DFT results

[r²SCAN+rVV10] Ni2PI [Pmn21], (100) surface, 5.2 Å film: DOS within ~0.2 eV of E_F = 0.656 states/eV per atom